transition-state theory on r2SCAN+rVV10 gives the reaction Ru(tmm)(CO)3 → Ru(tmm)(CO)2* + CO* (Ru(tmm)(CO)3 = tricarbonyl(trimethylenemethane)ruthenium) at a full inhibitor layer of butanethiol (bound by BuSH → C4H9* + S* + ½ H2; 2.7 per nm²), less one molecule per cell, on bare W(110) (1.48 nm² cell, gas at 10 Pa) (remark: not checked against measurements; an unconfirmed saddle; the inhibitors move aside, over an unknown barrier; the product can fall back, so it assumes a further step that takes 1 s; with estimated vibrations) a log10 of the net turnover frequency in s⁻¹ at 150 °C, neglecting competing reactions of -4.6, a log10 of the net turnover frequency in s⁻¹ at 250 °C, neglecting competing reactions of -3.8 and a log10 of the net turnover frequency in s⁻¹ at 350 °C, neglecting competing reactions of -3.3.
transition-state theory on rev-vdW-DF2//r2SCAN+rVV10 predicts that the reaction O-Mo(NtBu)2(NMe2)* + NH3 → O-Mo(NtBu)2(NH2)* + HNMe2 (co-reactant's ligand exchange; following O-H* + Mo(NtBu)2(NMe2)2 → O-Mo(NtBu)2(NMe2)* + HNMe2; the grafted Mo is bonded to one O of the surface) on hydroxylated α-cristobalite SiO2(101) with 4.9 single silanols per nm² (1.63 nm² slab cell) (remark: r2SCAN+rVV10 missed its lab check on barriers; a higher saddle may lie on the way; a lower path may exist) has a log10 k_ads→TS (k in s⁻¹) at 300 °C of 2.8 and a log10 k_ads→TS (k in s⁻¹) at 400 °C of 4.2.
PBEsol ΔSCF on r2SCAN+rVV10 geometries gives an N atom (in C8H25MoN4; bonded to 2 C and Mo; N-C 1.45 Å, N-Mo 1.97 Å; one of 2 alike) of reacted Mo(NMe2)4 (turned into C8H25MoN4 (with H from the slab, on Ru)) on Ru(0001) slab with H adatoms in threefold fcc sites at full monolayer coverage (coverage 0.99 × 10¹⁴ cm⁻²) (remark: not checked against measurements; other products may be lower) a core-level N 1s binding-energy shift (relative to N bonded to 2 C and Mo in gaseous Mo(NMe2)4, after adding the adsorbate-free surface's work function) of 0.21 eV.
HSE06 on r2SCAN geometries gives an O atom (bonded to 2 In and 2 Zn at 1.94 to 2.16 Å) in amorphous InGaZnO_x (In/Ga/Zn molar ratio 5/1/6) (undefected host, quenched structure no. 2) (remark: such values missed their lab check; a learned potential made the glass) a ¹⁷O NMR quadrupolar coupling parameter C_Q of -1.62 MHz.
r2SCAN+rVV10//rev-vdW-DF2 predicts that the reaction chain-C6* → CCCCC* + C* on Al-terminated γ-TiAl(110) (chain-C6: a chain of bare carbon atoms) (remark: not checked against measurements; the slab's lower magnetic state isn't used) has a reaction energy with each species adsorbed separately of -0.38 eV.
r2SCAN+rVV10 gives the reaction SiH2(g) + H* → SiH3* (insertion in a surface bond) at a surface Si atom on H-covered (11-20) face of 4H-SiC (1.07 nm² slab cell) (remark: not checked against measurements) a barrier height referenced to the adsorbed state of 0.05 eV and a reverse activation barrier Ea(rev) of 1.62 eV.
DFT (r2SCAN) gives O at the coincidence interface of Cu(111) with N-terminated WC-type TaN(0001) (one solute atom per 0.66 nm², matched at 4:3 surface cells, rotated by 30°, TaN strained by -0.6% and -0.6%) (remark: not checked against measurements; an idealized interface, with no sites tried inside the TaN) a solute binding energy at the most stable site relative to an interstitial site in bulk Cu, negative if bound of -0.26 eV.
HSE06 ΔSCF on r2SCAN+rVV10 geometries predicts that a surface In atom (bonded to 6 O; 1.2 Å below the surface's top heavy atom; one of 10 alike) of bixbyite-phase In2O3(111) after hydroxylation, with 3.4 OH/nm² in bridging positions (remark: its calibration, in a metal, may not carry over) has a binding energy Eb of the indium 3d5/2 level with respect to the vacuum level on a scale anchored to one measured peak of 448.70 eV.
HSE06 on r2SCAN+rVV10 geometries gives 2H-WS2 (P63/mmc) substitutionally doped with phosphorus to 7.7×10²⁰ cm⁻³ (2.08% of the sulfur sites) (layered bulk, neutral dopants in a periodic supercell, undoped r2SCAN+rVV10 lattice parameters, without SOC) (remark: not checked against measurements) a distance of EF below the VB edge (undoped host, equal number of holes, jellium countercharge) of 0.469 eV.
PBE0-D3(BJ)//ωB97X-D3(BJ) gives the gas-phase dissociative electron attachment e⁻ + Zr(NH2)2 → Zr(NH2) + NH2⁻ (remark: not checked against measurements; a ground state's spin is unsure) a reaction threshold energy from thermochemistry at 0 K of 3.78 eV.
DFT-LDA predicts that Lu,Ta-codoped polar orthorhombic HfO2 (Pca2₁) with 6.25% Lu and 6.25% Ta on the cation sites (zero stress, one Hf28Lu2Ta2O64 special quasirandom structure (SQS)) (remark: not checked against measurements) has a unit-cell dimension a of 5.184 Å, a cell length b of 4.981 Å and a unit-cell dimension along the c axis of 5.002 Å.
r2SCAN+rVV10 gives Hf0.5Zr0.5O2 with the monoclinic P21/c structure, Ga acceptors on 6.25% of the cation sublattice, O-site vacancies (1.56%) providing charge compensation (polar-phase (111) in-plane lattice, ε∥ = -1%, this phase in its lowest-energy epitaxial orientation, single quasirandom Hf15Zr15Ga2O63 supercell) (remark: the monoclinic phase is strongly distorted) an average Bader charge of Ga of 1.99 e, an average Bader charge of Hf of 2.73 e, an average Bader charge of Zr of 2.69 e and an average Bader charge of O of -1.35 e.
scalar-relativistic r2SCAN gives an isolated neutral Ni–Te atom pair (spin-polarized (unrestricted), lowest state found) a net number of unpaired spins at a separation of 1.4 Å of 2, a net number of unpaired spins at a separation of 1.5 Å of 2, a net number of unpaired spins at a separation of 1.6 Å of 2, a net number of unpaired spins at a separation of 1.8 Å of 2, a net number of unpaired spins at a separation of 2 Å of 2 and a net number of unpaired spins at a separation of 2.2 Å of 2.
RPBE-D3//r2SCAN+rVV10 predicts that 1,3-dimethylimidazol-2-ylidene adsorbed on Si(100)-(2×1), with one OH and one H on each dimer, and every OH on the same side of the row (coverage 0.85 per nm², intact) (remark: not checked against measurements; at best metastable, as a reacted form is lower in r2SCAN+rVV10) has an adsorption energy, negative when adsorption is favourable of -0.96 eV.
PBE0-D3(BJ)/SMD//B3LYP-D4 with 12 explicit outer waters gives the aqueous equilibrium [FeF2(H2O)4]⁺ + F⁻ ⇌ [FeF3(H2O)3] + H2O (remark: the same calculation in ωB97M-V/SMD missed its lab check; the method's mean absolute error on like measurements is 2.2 log units) a base-10 logarithm of the binding constant K at 25 °C of 2.4.
r2SCAN+rVV10 gives a Cl atom (in Cl4Mo; bonded to Mo, and to Al of the surface; Cl-Mo 2.55 Å, Cl-surface Al 2.23 Å) of the adsorbed product of the step MoCl5 → MoCl4* + Cl* on clean α-Al2O3(0001) (coverage 0.73 × 10¹⁴ cm⁻²) (remark: the product may have lower forms) a vertical position with respect to the top non-H surface atom prior to adsorption of 2.5 Å.
harmonic transition-state theory on RPBE//rev-vdW-DF2 predicts that the reaction MoOI* → MoO* + I* on Mo(321) (remark: an earlier saddle may be higher) has a log10 of the forward rate constant in s⁻¹ at 200 °C of 11.3, a log10 of the forward rate constant in s⁻¹ at 300 °C of 11.5, a log10 of the forward rate constant in s⁻¹ at 400 °C of 11.5 and a 300 °C reverse rate constant per site at unit coverages, log10(k/s⁻¹) of 10.9.
r2SCAN+rVV10 predicts that Ag single atom + V_S(top) in free-standing 1H-WS2 monolayer (landing site for approach from below) (remark: this method missed its lab check) has a z − z_mid, with z_mid the mid-plane of the sheet of -3.44 Å.
transition-state theory on rev-vdW-DF2//r2SCAN+rVV10 gives (1,3-cyclohexadiene)(p-cymene)ruthenium adsorbed on a-Si3N4 surface bearing 4.3 NH2 groups and 4.3 NH groups per nm² (cell footprint 1.16 nm², gas pressure set to 10 Pa) (remark: not checked against measurements; one patch of a glass that a learned potential made; the slab has a lower form) a log10 of the equilibrium fractional coverage by the intact molecule at 250 °C, ignoring reactions of -6.7.
DFT (r2SCAN) gives Cl on Se's site next to a vacancy of Se in 2H-WSe2 [P63/mmc] (2H polytype, at the measured lattice, charge -1, atom: Se with 3 W at 2.53 to 2.60 Å and 1 Cl at 3.20 Å, 3.2 Å from the defect) a net Bader charge on Se in the ground state of -0.57 e and a defect-induced change in the Bader charge on selenium of -0.03 e.
CCSD(T)//ωB97X-D3(BJ) gives the gas-phase dissociation Li(Me-amd) → Li + Me-amd (Me-amd: N,N'-dimethylacetamidinato) (remark: not checked against measurements) a bond dissociation energy D_0 of 3.85 eV.
HSE06 on r2SCAN geometries predicts that an O atom (bonded to 2 In and 1 Zn; 2.88 Å from the defect) at interstitial H (charge -1; as H on metal; nearest metals In at 1.8 Å, Zn at 2.1 Å, In at 2.8 Å, Ga at 3.1 Å and Zn at 3.3 Å) in amorphous InGaZnO4 quenched at 270 K/ps (remark: such values missed their lab check; a learned potential made the glass; usually not the lowest form at this charge; includes a lasting rearrangement of the glass) has a ¹⁷O NMR quadrupolar coupling parameter C_Q of 5.21 MHz.
LDA on r2SCAN geometries gives the I3 (T2) fault on the (0001) plane of CdS [No. 186] a potential energy offset for electrons across the fault, cation-face side minus anion-face side of -0.061 eV.
DFT (r2SCAN) predicts that a substitutional Co impurity at the vanadium site (Co_V) in VN [No. 187] (remark: not checked against measurements) has a dissolution energy of Co with elemental bulk Co and V as reference states of 3.53 eV.
harmonic transition-state theory on RPBE//rev-vdW-DF2 gives the reaction Ru(chd)* → Ru(cyclo[CH2CHCHCHCHCH])* + H* on Al-terminated RuAl(100) (chd: 1,3-cyclohexadiene) (remark: the barrier may be too low, as DFT didn't follow the whole path) a log10 of the forward rate constant in s⁻¹ at 200 °C of 8.4, a log10 of the forward rate constant in s⁻¹ at 300 °C of 9.3, a log10 of the forward rate constant in s⁻¹ at 400 °C of 9.8 and a 300 °C reverse rate constant per site at unit coverages, log10(k/s⁻¹) of 9.9.
DFT (PBEsol) predicts that zirconium-doped wurtzite AlN (6.25% of the cation sites) with 2.08% compensating cation vacancies (single-domain (0001) epitaxial film, 0% biaxial strain, alloy modeled by one Al44Zr3N48 SQS) (remark: not checked against measurements) has a stiffness coefficient C11 of 343 GPa, a stiffness coefficient C12 of 139 GPa, a stiffness coefficient C13 of 111 GPa, a stiffness coefficient C33 of 290 GPa and a stiffness coefficient C44 of 104 GPa.
HISS predicts that a Si dangling bond (backed by one Ge, one O and one Si) near the interface of HfO2/SiO2 on Si0.75Ge0.25(001) strained to Si (0.6 Å into the Si0.75Ge0.25 from interface 1, the upper (001) face of Si0.75Ge0.25 against SiO2, total charge +1, reaction: Si-H + H in a bond of the channel → bare Si + H2) (remark: one path at one site in one model; the same calculation in HSE06 missed its lab check) has a reactant-state energy relative to the separated neutral dangling bond, H2 gas molecule and hole at the top of the Si0.75Ge0.25 valence band of -0.45 eV, an ETS relative to isolated DB⁰ + H2(g) + h⁺ at the Si0.75Ge0.25 VBM of 0.53 eV and an E_final − [E(isolated DB⁰) + E(H2, gas) + E(h⁺ at Si0.75Ge0.25 VBM)] of -0.28 eV.
LDA on r2SCAN+rVV10 geometries gives a free-standing (011) film of 8 cation layers cut from polar orthorhombic (Pca21) Hf0.5Zr0.5O2 (polar axis c, Hf and Zr in alternate planes, with 1 NH3 taken up on each face per 37 Å² cell) (remark: not checked against measurements) a parent-crystal ΔE vs. bulk monoclinic (P21/c) of 43.3 meV per cation.
rev-vdW-DF2 gives Si-doped Ir(100) (one substitutional Si in the topmost layer) (remark: the real surface reconstructs, unlike this one) a Si z-coordinate relative to the top atoms of the clean slab (positive towards vacuum) of -0.06 Å, a Si displacement from the ideal lattice site of 0.06 Å, a shortest Si–Ir distance of 2.61 Å, a Si Bader charge of 0.66 e and a Δr_max (host atoms) of 0.02 Å.
r2SCAN-D4//PBE0-D3(BJ) gives the gas-phase reaction SnMe3F → SnMe3 + F a bond-breaking enthalpy at 298 K of 514.1 kJ/mol.
DFT (PBEsol) predicts that a single F adatom on a MoS2 monolayer (remark: the same calculation in r2SCAN+rVV10 missed its lab check on barriers) has a hopping barrier along the easiest diffusion direction of 0.558 eV.
r2SCAN-D4//ωB97X-D3(BJ) gives the gas-phase dissociative electron attachment e⁻ + Ge(dmamp)2 → Ge(dmamp) + dmamp⁻ (dmamp: 1-dimethylamino-2-methyl-2-propoxo) (remark: not checked against measurements) a reaction threshold energy from thermochemistry at 0 K of 2.06 eV.